First-principles data

Formula, Space group, Method, Result
HfZrW₄, No. 216, r2SCAN, mass per unit volume 15.14 g cm⁻³; decomposition energy ΔE_d (compound minus competing phases) 0 meV/atom; density of states at the Fermi level 0.38 per eV per atom
Ag₂GeTe₂Se, No. 44, r2SCAN, incompressibility 46 GPa